Calculations on Ge3RhSc2 (Cm, monoclinic) with r²SCAN yield a field gradient Vzz (Rh) of -3.43 ×10²¹ V/m² and a field gradient's asymmetry (Rh) of 0.26.
With r²SCAN, we obtain for Al4Ba3Zn (Pmmn, orthorhombic) an interband ε2 (3 eV) of 11 and an interband ε2 (5 eV) of 4.5.
With r2SCAN+U, we obtain for Co3Mn2Cr3O16 (Cm) an electrons per atom (filled shells, O 2p) of 4.8 and a band centre from the valence band top (filled shells, O 2p) of -3.65 eV.
With r²SCAN, we obtain for TaCrSi (P-62m) (remark: metallic, and in good metals electrons carry most of the heat) a bulk over shear modulus of 1.75, a longitudinal sound speed of 6.34 km/s, a transverse sound speed of 3.61 km/s, a mean sound speed of 4.01 km/s, a Debye temperature of 499 K and a minimum lattice thermal conductivity of 1.3 W/(m K).